At the r2SCAN meta-GGA level, Sc2LaS4 (Pnma) shows a bulk modulus of 87 GPa.
At the r2SCAN meta-GGA level, the (111) surface of Sc2CuGa3 (Pmm2) shows a surface energy of 1.22 J/m2.
At the Boltzmann equation in r²SCAN level, SrN6 (Fddd) shows a share of the lattice thermal conductivity that is tunnelling between modes at 300 K by the Boltzmann equation in r2SCAN of 25.10 %, a ratio of the best direction's lattice thermal conductivity to the worst's at 300 K by the Boltzmann equation in r2SCAN of 1.51, a lattice thermal conductivity in r2SCAN at 300 K in the worst direction of 1.24 W/(m K), a mean width of the phonons, as a share of their frequency, at 300 K by the Boltzmann equation in r2SCAN of 7.72 % and a mean lattice thermal conductivity at 300 K by the Boltzmann equation in r2SCAN of 1.57 W/(m K).
According to Boltzmann equation in r²SCAN, GaInTe3 (Cc) has a share of the lattice thermal conductivity that is tunnelling between modes at 300 K by the Boltzmann equation in r2SCAN of 3.20 %, a ratio of the best direction's lattice thermal conductivity to the worst's at 300 K by the Boltzmann equation in r2SCAN of 1.52, a lattice thermal conductivity in r2SCAN at 300 K in the worst direction of 1.49 W/(m K), a mean width of the phonons, as a share of their frequency, at 300 K by the Boltzmann equation in r2SCAN of 1.56 % and a mean lattice thermal conductivity at 300 K by the Boltzmann equation in r2SCAN of 1.89 W/(m K).